DFT results

low-density non-crystalline InGaZnO$_{4}$ (mass density 4.75 g/cm³), Zn atom (bonded to 4 O at 1.91 to 2.07 Å), defect-free, quenched sample 4; HSE06 on r²SCAN geometries (remark: such values missed their lab check; a learned potential made the glass); ⁶⁷Zn C_Q: 21.7 MHz